Simulation summary

AgSe2O5 in C2/c was studied in DFT-LDA (remark: doubtful: it includes the strain energy of another functional's geometry), where its E_form equals -0.60 eV/atom.
PdBaSb in P63/mmc was studied in DFT (PBEsol), where its E_form equals -0.90 eV/atom.
Within r2SCAN meta-GGA, PdV5 in C2/m is found to have an E_form of -0.13 eV/atom.
Within DFT (PBEsol), ZnSnPbSe3 in P3m1 is found to have an E_form of -0.36 eV/atom.
MgIn2Te4 in Ama2 was studied in DFT-LDA (remark: doubtful: it includes the strain energy of another functional's geometry), where its E_form equals -0.41 eV/atom.
Within r²SCAN+D3(BJ), C8H6Cl4 in P-1 is found to have an E_form of -0.19 eV/atom.
GaZn2Y in Cmcm was studied in DFT (PBEsol), where its E_form equals -0.49 eV/atom.
Within HSE06 hybrid DFT, NiCuRh4Ru6 in P3m1 (remark: doubtful: it includes the strain energy of another functional's geometry) is found to have an E_form of 0.09 eV/atom.
Within PET-OMat-S (machine-learned potential), NbTi3CN2 in Imm2 is found to have an E_form of -1.22 eV/atom.
Pd5Al3 in Cmmm was studied in DFT (PBEsol), where its E_form equals -0.86 eV/atom.
Within DFT (PBEsol), ordered In0.5Ga0.5As in Imma is found to have an E_form of -0.03 eV/atom.
ordered GeSe0.5Te0.5 in Pmn21 was studied in DFT-LDA, where its E_form equals -0.12 eV/atom.
ScNaO2 in R-3m was studied in r2SCAN meta-GGA, where its E_form equals -2.84 eV/atom.
Al15La3Si5O37 in Cc was studied in DFT (PBEsol) (remark: doubtful: the cell isn't fully relaxed), where its E_form equals -2.98 eV/atom.
ZnNaRbTe2 in C2/c was studied in DFT (PBEsol), where its E_form equals -0.74 eV/atom.
Mg6Zr3Sc5 in Amm2 (Amm2 order with 25% unlike pairs) was studied in MACE-MPA-0 (machine-learned potential), where its E_form equals -0.03 eV/atom.